[HSE06 on r2SCAN geometries] In₂O₃ in the amorphous state, O atom (bonded to 3 In at 2.07 to 2.23 Å) (the lower in coupling of 2 such), pristine structure from quench run 6 (remark: such values missed their lab check; a learned potential made the glass): ¹⁷O QCC (C_Q) = 4.68 MHz
[HSE06 on r2SCAN geometries] a-InZnO (In:Zn = 5:1), O atom (bonded to 3 In; 3.40 Å from the defect) at an O vacancy with one H 2.8 Å away (charge -1; as H on metal; the missing O was bonded to 2 In and 1 Zn; the metals nearest to the vacant site are In at 1.8 Å, Zn at 1.9 Å, In at 2.5 Å, Zn at 2.7 Å and In at 3.6 Å) (remark: such values missed their lab check; a learned potential made the glass; it may ionize in a larger cell; metals trap two of the electrons, and in HSE06 such forms are almost never as stable as charge +1; the sign means little, as η is near 1): ¹⁷O QCC (C_Q) = 3.38 MHz
[HSE06 on r2SCAN geometries] a-In–Ga–Zn–O with cation ratio In:Ga:Zn = 2:1:1, O atom (bonded to 2 In and 1 Ga; 2.26 Å from the defect) at an O vacancy holding two H (charge +2; as one H on metal and a hydroxyl; the missing O was bonded to 1 In, 2 Ga and 1 Zn; nearest metals Ga at 1.7 Å, Zn at 2.0 Å, In at 2.2 Å, Ga at 2.9 Å and In at 3.8 Å) (remark: such values missed their lab check; a learned potential made the glass; the sign means little, as η is near 1): ¹⁷O QCC (C_Q) = -4.11 MHz
[DFT (r2SCAN)] amorphous In-Ga oxide (In:Ga = 1:5), O atom (bonded to 1 In and 2 Ga; 3.68 Å from the defect) at an O vacancy (charge 0; the missing O was bonded to 3 Ga; nearest metals Ga at 1.5 Å, Ga at 2.0 Å, Ga at 2.1 Å, In at 3.5 Å and Ga at 3.7 Å) (remark: such values missed their lab check; a learned potential made the glass): ¹⁷O QCC (C_Q) = 5.36 MHz, asymmetry parameter of the nuclear quadrupole interaction = 0.14